Computed values

Within HSE, a random alloy of Zr0.95Sn0.05O2 [P21/c] is found to have a band gap from the valence band maximum to the conduction band edge near k = (0.45, 0, 0.14) of 5.10 eV.

Within r2SCAN+rVV10, a dilute Sn solute in hexagonal Sb2Te [P-3m1] (remark: it replaces Sb; with a chemical potential of 0.0 eV for the replaced atom) is found to have a heat of solution ΔH_sol from the pure element of -0.55 eV.

Within r²SCAN, a chemically disordered alloy of Mo0.75V2.25Si [Pm-3n] is found to have a heat of formation of -0.51 eV per atom.

Within HSE, Lu_Hf-Sc_Hf in monoclinic HfO2 (remark: the host may rearrange around Lu_Hf–Sc_Hf(+1); the host may rearrange around Sc_Hf(+1)) is found to have a pairing energy (Lu_Hf[0] + Sc_Hf[+1] → (Lu_Hf–Sc_Hf)[+1], positive means attraction) of 0.91 eV.

Within r²SCAN, the (001) surface of CuAuAl4 [P4/mmm] (ending in Au over 2 Al) is found to have a work function of 4.09 eV.

Within r2SCAN+rVV10, monoclinic AuS [C2/m] is found to have an exfoliation energy of 25.6 meV/Å², an energy per atom required to isolate a layer from the bulk of 139 meV atom⁻¹ and an ionization potential of the 2D sheet of 6.30 eV.

Within r²SCAN, the (0 1 0) orthorhombic GaTi4C2 surface [Cmcm] (outermost layer a half-occupied layer of Ti, subsurface Ti) is found to have a shift of the outer Ti atoms toward the vacuum, relative to the slab midplane of -0.28 Å.

the (11-20) rhombohedral Te2Se surface [R3m] (outermost layer Te2Se, subsurface Te2Se) was studied in r2SCAN+rVV10, where its shift of the outer Se atoms toward the vacuum, relative to the slab midplane equals -0.09 Å.

The point defect Vac_Be in chalcopyrite BeSiAs2 was studied in r2SCAN with HSE06 band edges, where its charge-state transition level (0/-1) referenced to the VBM equals 0.27 eV, its charge-state transition level (0/-1) under the CBM equals 1.39 eV, its charge-state transition level (-1/-2) referenced to the VBM equals 0.66 eV and its charge-state transition level (-1/-2) under the CBM equals 1.00 eV.

the (10-12) hexagonal BaZnCO3F2 surface [P63/m] (outermost layer F, subsurface O, from the bulk band edges) was studied in HSE, where its IP equals 8.68 eV.

Within r²SCAN, a neutral Mg vacancy in MgAg2Zn [Fm-3m] (Mg-rich) is found to have an E_f (unrelaxed) of 1.42 eV and a change in total magnetic moment of 0.0 μ_B.

Within r²SCAN, the (1 0 0) tetragonal ordered ZrCuSiAs0.5P0.5 surface [P4mm] (outermost layer ZrCuSiAs, subsurface ZrCuSiP and, on the other side, outermost layer ZrCuSiP, subsurface ZrCuSiAs) is found to have a surface energy averaged over both terminations of 1.84 J m⁻² and a half the trace of the mean surface stress tensor (tensile positive) of 1.2 N/m.

Within r²SCAN, the (2 0 -1) monoclinic Dy2O3 surface (outermost layer O, subsurface O and 2 Dy, from the bulk band edges) (remark: 4f levels left out) is found to have an IP of 6.54 eV.

Within r2SCAN with HSE06 band edges, the point defect F_O in orthorhombic ScTeO3F [Pnna] (site 8e at 0.06 0.55 0.59, in the growth that favours it most) is found to have an E_form at the VBM (q = +1) of -1.68 eV, an E_form at the VBM (q = 0) of 1.43 eV and an E_form at the VBM (q = -1) of 4.68 eV.

the (1 0 0) monoclinic Hf5N2 surface [C2/c] (outermost layer Hf, subsurface N) was studied in r²SCAN, where its shift of the outer Hf atoms toward the vacuum, relative to the slab midplane equals -0.24 Å.

the (1 0 0) orthorhombic TaCsB2O6 surface [Pmn21] (outermost layer O, subsurface O and B) was studied in r²SCAN, where its surface energy γ equals 1.21 J m⁻².

the (10-10) trigonal Al13Ba7 surface [P-3m1] (outermost layer a half-occupied layer of Al, subsurface Ba2Al3, 2 Al and Ba3Al) was studied in r²SCAN, where its isotropic part of the surface stress tensor (positive for tension) equals 0.2 N/m.

the (10-10) hexagonal NbSi2 surface (outermost layer a half-occupied layer of Nb, subsurface 2 Si) was studied in r²SCAN, where its work function equals 3.95 eV. Measurements on NbSi2 (P6222) find a work function of 4.19 eV (298 K).

the (1 0 0) cubic V2ZrO7 surface [Pa-3] (outermost layer O, subsurface V, from the bulk band edges) was studied in HSE, where its EA equals 5.89 eV.

Within r²SCAN, the (0 1 0) orthorhombic Cu3Sr2 surface [Cmcm] (outermost layer Sr, subsurface Cu) is found to have a work function of 2.61 eV.

the (1 1 2) tetragonal Zr4GeP surface [P4/mcc] (outermost layer Zr, subsurface Zr2GeP) was studied in r²SCAN, where its surface energy γ equals 1.90 J m⁻².

A vanadium-on-Cu substitution in tetragonal ordered Ba0.5Sr0.5CuSeF [P4mm] (in the growth that favours it most) was studied in r2SCAN with HSE06 band edges, where its defect formation energy E^f for a mid-gap Fermi level equals 2.99 eV.

Within r2SCAN with HSE06 band edges, the point defect Cd_Cu in orthorhombic CdCu2SiS4 [Pmn21] (remark: further charges may be stable) is found to have a charge-state transition level (+1/0) referenced to the VBM of 2.29 eV and a charge-state transition level (+1/0) under the CBM of 0.04 eV.

The (100) surface of BaCoF5 [P212121] (ending in F over F (out of CoF), Ba, Co (out of CoF) and F) was studied in r2SCAN+U, where its calculated band gap at the surface equals 2.17 eV.